Simulation summary

Al3NiPt in P3m1, #156 / PET-OMat-S (machine-learned potential) / formation energy per atom -0.79 eV/atom
VO2 in I4/mmm, +2% uniaxial strain along [001] / GGA-PBEsol / strain averaged over the two transverse directions -1.013 %